First-principles data

With transition-state theory on r²SCAN+rVV10 (no better than guessing on published processes), we obtain for the initial uptake of tetraisopropoxohafnium after the inhibitor bis(dimethylamino)dimethylsilane (100 Pa; a full layer wherever it stays) on W(110) (clean) vs. a-SiO₂ (4.1 OH nm⁻²) (precursor partial pressure 10 Pa) (remark: this method missed its lab check on sticking probabilities; first steps on ideal surfaces, not a film's selectivity; one patch of a glass that a learned potential made; the slab has a lower form; this approach missed its lab check on selectivity; uptake on SiO2 may be too high; uptake on W(110) may be too high) a log10 of the relative uptake rate on W(110) versus SiO₂ at 150 °C of -7.4, a log10 of the relative uptake rate on W(110) versus SiO₂ at 250 °C of -6.3 and a log10 of the relative uptake rate on W(110) versus SiO₂ at 350 °C of -5.5.